{"formula": "GeNbPt", "sg": "#189", "xc": "r2SCAN meta-GGA", "states at the Fermi level [per eV per atom]": 0.31}
{"formula": "CInNSc3", "sg": "#164", "xc": "r2SCAN meta-GGA", "states at the Fermi level [per eV per atom]": 0.47}
{"formula": "ordered LiMg0.25Cd0.75", "sg": "#115", "xc": "r2SCAN meta-GGA", "states at the Fermi level [per eV per atom]": 0.34}
{"formula": "FeCo3Ir", "sg": "C2/m", "xc": "r2SCAN meta-GGA", "states at the Fermi level [per eV per atom]": 0.69}
{"formula": "Al7Ba2Mg", "sg": "#115", "xc": "r2SCAN meta-GGA", "states at the Fermi level [per eV per atom]": 0.23}
{"formula": "Ba3Sb4Zn2", "sg": "#12", "xc": "r2SCAN+rVV10", "states at the Fermi level [per eV per atom]": 0.29}
{"formula": "AuCa2CoN", "sg": "#123", "xc": "r2SCAN meta-GGA", "states at the Fermi level [per eV per atom]": 0.39}
{"formula": "Ru6Sc5Sn", "sg": "#65", "xc": "r2SCAN meta-GGA", "states at the Fermi level [per eV per atom]": 0.73}